Calculated properties

Q: What does DFT-LDA give for BiNaS$_2$ (No. 65) (remark: doubtful: it includes the strain energy of another functional's geometry)?
A: The energy relative to the Fdd2 order is -13.43 meV/atom.